First-principles data

PdRb2Cl2F4 (space group I4/mmm)
functional: DFT-r2SCAN
V_zz(Rb): 3.40 ×10²¹ V/m²
EFG asymmetry parameter η at the Rb site: 0.00
Rb quadrupolar coupling magnitude: 11.0 MHz
position of the highest-frequency peak in the rubidium NQR spectrum: 5.49 MHz
V_zz(Cl): 26.6 ×10²¹ V/m²
EFG asymmetry parameter η at the Cl site: 0.00